[r²SCAN+rVV10] HfTiS6 (Pm), temperature: 300: r2SCAN BTE lattice thermal conductivity along c at 300 K = 1.39 W/(m·K)
[r²SCAN+rVV10] NaYSnTe₃ (sodium yttrium tin telluride) (Imm2, no. 44), temperature: 300: r2SCAN BTE lattice thermal conductivity along c at 300 K = 0.90 W/(m·K)
[r²SCAN+rVV10] GeSiB5 (C2), temperature: 300: r2SCAN BTE lattice thermal conductivity along c at 300 K = 62.64 W/(m·K)
[r2SCAN] ZnBeSe₂ (zinc beryllium selenide) (I-42d, no. 122), temperature: 300: r2SCAN BTE lattice thermal conductivity along c at 300 K = 18.15 W/(m·K), lattice thermal conductivity enhancement on isotopic purification at 300 K (r2SCAN) = 7.1 %
[r2SCAN] YTaNb₂O₆ (yttrium tantalum niobium oxide) (C222₁, no. 20), temperature: 300: r2SCAN BTE lattice thermal conductivity along c at 300 K = 9.47 W/(m·K)
[r2SCAN] InGaAl₈Bi₂Sb₈ (P3m1, no. 156), temperature: 300: r2SCAN BTE lattice thermal conductivity along c at 300 K = 7.22 W/(m·K)
[r2SCAN] ZrSn₂O₆ (zirconium tin oxide) (Pnnm, no. 58), temperature: 300: r2SCAN BTE lattice thermal conductivity along c at 300 K = 37.51 W/(m·K)
[r2SCAN] Be₂B₂O₅ (P2₁, no. 4), temperature: 300: r2SCAN BTE lattice thermal conductivity along c at 300 K = 63.03 W/(m·K)
[r2SCAN] Ba₆V₄SeS₁₅ (R3c, no. 161), temperature: 300: r2SCAN BTE lattice thermal conductivity along c at 300 K = 0.30 W/(m·K)
[r2SCAN] RbNaCaI₃Br (Pnma, no. 62), temperature: 300: r2SCAN BTE lattice thermal conductivity along c at 300 K = 0.21 W/(m·K)
[r²SCAN+rVV10] Cs4BeBiSb (R3m), temperature: 300: r2SCAN BTE lattice thermal conductivity along c at 300 K = 0.47 W/(m·K)
[r²SCAN+rVV10] GaAl3Sb4 (I-42m), temperature: 300: r2SCAN BTE lattice thermal conductivity along c at 300 K = 39.38 W/(m·K)
[r2SCAN] PbYBi₃Si₃O₁₃ (P6₃, no. 173), temperature: 300: r2SCAN BTE lattice thermal conductivity along c at 300 K = 1.05 W/(m·K)
[r2SCAN] ScRh₃O₆ (scandium rhodium oxide) (R3, no. 146), temperature: 300, grain: 20: r2SCAN BTE lattice thermal conductivity along c at 300 K = 30.01 W/(m·K)
[r²SCAN+rVV10] Ba₂CeThAs₄ (barium cerium thorium arsenide) (Imma, no. 74), temperature: 300: r2SCAN BTE lattice thermal conductivity along c at 300 K = 5.25 W/(m·K)
[r2SCAN] ReIrSi₃ (rhenium iridium silicide) (Pbcn, no. 60), temperature: 300: r2SCAN BTE lattice thermal conductivity along c at 300 K = 4.88 W/(m·K)